According to r2SCAN, orthorhombic Ba2Y2O5 in Pnma has a volumetric mass density of 5.29 g cm⁻³, a formation energy with respect to competing phases of 54 meV atom⁻¹ and an E_coh of 6.29 eV/atom.

At the r2SCAN+rVV10 level, Ag2Cd3Br8 in R-3m shows a volumetric mass density of 5.39 g cm⁻³, a formation energy with respect to competing phases of 36 meV atom⁻¹ and an E_coh of 2.53 eV/atom.

At the r2SCAN level, orthorhombic Nb2CS2 in Cmmm shows a volumetric mass density of 4.86 g cm⁻³, a formation energy with respect to competing phases of 361 meV atom⁻¹, an E_coh of 5.96 eV/atom and a DOS at EF of 0.30 per eV per atom.

According to r2SCAN+rVV10, trigonal Ac8Mg7Ir4 in P-3 has a volumetric mass density of 7.34 g cm⁻³, a formation energy with respect to competing phases of 79 meV atom⁻¹, an E_coh of 4.22 eV/atom and a DOS at EF of 0.55 per eV per atom.

At the r2SCAN level, triclinic In34GaBi33O in P1 shows a volumetric mass density of 8.36 g cm⁻³, a formation energy with respect to competing phases of 82 meV atom⁻¹, an E_coh of 2.41 eV/atom and a DOS at EF of 0.23 per eV per atom.

According to r2SCAN, rhombohedral HgW4S8 in R-3m has a volumetric mass density of 7.71 g cm⁻³, a formation energy with respect to competing phases of 8 meV atom⁻¹ and an E_coh of 5.13 eV/atom.

According to r2SCAN, cubic VIrGe in F-43m has a volumetric mass density of 10.77 g cm⁻³ and an E_coh of 5.79 eV/atom.

At the r2SCAN level, tetragonal MgBeTe2 in I-42d shows a volumetric mass density of 4.31 g cm⁻³, a formation energy with respect to competing phases of 38 meV atom⁻¹ and an E_coh of 3.24 eV/atom.

According to r2SCAN+rVV10, rhombohedral MgWN2 in R3m has a volumetric mass density of 10.08 g cm⁻³, a formation energy with respect to competing phases of 41 meV atom⁻¹ and an E_coh of 6.05 eV/atom.

At the r2SCAN level, TaIO5 in Pm shows a volumetric mass density of 6.11 g cm⁻³, a formation energy with respect to competing phases of 59 meV atom⁻¹ and an E_coh of 4.94 eV/atom.

According to r2SCAN, monoclinic ScTiNb2C3N in P2_1/m has a volumetric mass density of 6.20 g cm⁻³, a formation energy with respect to competing phases of 17 meV atom⁻¹, an E_coh of 7.26 eV/atom and a DOS at EF of 0.25 per eV per atom.

According to r2SCANh, triclinic Mg5ScNb5SiO21 in P1 has a volumetric mass density of 4.02 g cm⁻³ and a formation energy with respect to competing phases of 59 meV atom⁻¹.

According to r2SCAN, rhombohedral SrPd7ClF15 in R3 has a volumetric mass density of 5.88 g cm⁻³, a formation energy with respect to competing phases of 39 meV atom⁻¹ and an E_coh of 3.56 eV/atom.

According to r2SCAN, cubic Ti7N8 in Fm-3m has a volumetric mass density of 5.01 g cm⁻³, a formation energy with respect to competing phases of 27 meV atom⁻¹, an E_coh of 6.56 eV/atom and a DOS at EF of 0.33 per eV per atom.

At the r2SCAN+rVV10 level, monoclinic AgMgInSe3 in Cm shows a volumetric mass density of 4.94 g cm⁻³, a formation energy with respect to competing phases of 26 meV atom⁻¹ and an E_coh of 3.42 eV/atom.

According to r2SCAN, Mn6Ge in P21/m has a volumetric mass density of 6.55 g cm⁻³, a formation energy with respect to competing phases of 38 meV atom⁻¹, an E_coh of 3.38 eV/atom and a DOS at EF of 0.72 per eV per atom.

At the r2SCAN level, YCo in R-3m shows a volumetric mass density of 5.36 g cm⁻³, a formation energy with respect to competing phases of -20 meV atom⁻¹, an E_coh of 4.54 eV/atom and a DOS at EF of 0.58 per eV per atom.

According to LDA, hexagonal Ta3V2Si3B in P6_3/mcm has a volumetric mass density of 10.48 g cm⁻³, a formation energy with respect to competing phases of -33 meV atom⁻¹ and a DOS at EF of 0.53 per eV per atom.

According to r2SCAN+rVV10, orthorhombic Ag2TiS3 in Cmce has a volumetric mass density of 5.34 g cm⁻³, a formation energy with respect to competing phases of 14 meV atom⁻¹ and an E_coh of 4.21 eV/atom.

At the r2SCAN+rVV10 level, trigonal PdTe3 in P-3m1 shows a volumetric mass density of 7.77 g cm⁻³, a formation energy with respect to competing phases of 28 meV atom⁻¹, an E_coh of 3.22 eV/atom and a DOS at EF of 0.37 per eV per atom.

According to PBEsol, hexagonal TaNi2Be in P6_3/mmc has a volumetric mass density of 10.76 g cm⁻³, a formation energy with respect to competing phases of 82 meV atom⁻¹ and a DOS at EF of 0.69 per eV per atom.

According to r2SCAN+rVV10, GdSnI8O23Cl in P1 has a volumetric mass density of 5.08 g cm⁻³, a formation energy with respect to competing phases of 45 meV atom⁻¹ and an E_coh of 3.24 eV/atom.

According to r2SCAN, orthorhombic KRuIr3As4 in Pma2 has a volumetric mass density of 7.63 g cm⁻³, a formation energy with respect to competing phases of 66 meV atom⁻¹, an E_coh of 4.88 eV/atom and a DOS at EF of 0.13 per eV per atom.

At the r2SCAN+rVV10 level, cubic zinc selenide (ZnSe) in Pm-3n shows a volumetric mass density of 4.27 g cm⁻³, a formation energy with respect to competing phases of 179 meV atom⁻¹ and an E_coh of 2.84 eV/atom. When ZnSe (F-43m) is measured, the cohesive energy is 2.58 eV per atom (printed per chemical bond, four bonds per atom pair). When ZnSe (zincblende, F-43m) is measured, the density is 5.3 g/cm³ (300 K).